Computed values

compound	case	functional	remark	log10 of the forward rate coefficient in s⁻¹ at 200 °C	log10 of the forward rate coefficient in s⁻¹ at 300 °C	log10 of the forward rate coefficient in s⁻¹ at 400 °C	log10 of the reverse rate constant in s⁻¹ at 300 °C, per site at unit coverages
CC(O)CHC(C)O* → CHC(C)O* + CCO* on Rh(211) precovered with 5.6 O atoms/nm²	surface cell area 1.07 nm²	harmonic transition-state theory on rev-vdW-DF2	this method missed its lab check on clean surfaces' barriers; the layer rearranges into a higher form than its reference, and a lower one may exist; the search may have missed a lower arrangement of the layer	3.9	5.6	6.8	2.6